Computed values

At the vdW-DF2 level, GaMe3 adsorbed on bare θ-TaN(0001), ending in Ta (coverage 1.12 per nm², intact) (remark: the surface is metastable, as it has a lower form; at best metastable, as a reacted form is lower in r2SCAN+rVV10) shows a shortest bond length between an Ga atom of the adsorbate and an Ta atom of the surface of 2.82 angstrom.